First-principles data

Co$_{3}$In$_{12}$Ni [#38] by PET-OMat-S (machine-learned potential) → volume 21.3 Å^3/atom
Ba3Zn2Ge2 [Immm] by SOGGA → density of electronic states g(E) within roughly 0.4 eV on either side of the Fermi level 0.648 states/eV per atom